Computed values

DFT (LDA) run on BaNaGe (Cmcm) finished: magnetic moment per atom = 0.00 μB per atom
DFT (r2SCAN) run on ScMn6Ga2Ge4 (P-6m2) finished: V/N = 14.9 Å3/atom
r²SCAN+rVV10 run on Na2K (Fd-3m) finished: density ρ = 0.97 g/cc, formation energy ΔE_cp relative to the most competing phases = -3 meV atom⁻¹, crystal binding energy relative to isolated atoms = 1.07 eV atom⁻¹, total density of states (TDOS) at E_F = 0.56 per eV per atom
DFT (r2SCAN) run on RuZr3 (P4/mmm) finished: shear modulus μ = 59 GPa, Young's modulus E = 152 GPa